Computed values

Calculations on the Mg-Mg pair (Mg_Al–Mg_Al) in AlN (charge 0, spin 1, about Cs symmetry, nucleus: N with 3 Al at 1.91 Å and 1 Mg at 2.29 Å, 3.2 Å from the atom with the most spin) with r²SCAN on HSE06 geometries yield an e²Qq/h (¹⁴N) of 4.26 MHz and a Voronoi spin population of the atom of 0.564 electrons.
With r²SCAN on HSE06 geometries, we obtain for Si on B's site next to a vacancy of N in BN (F-43m) (charge 0, spin 1, about C3v symmetry, nucleus: N with 4 B at 1.54 to 1.57 Å, 2.8 Å from the atom with the most spin, mean of 6 alike) (remark: the sign means little, as η is near 1) an e²Qq/h (¹⁴N) of 0.22 MHz.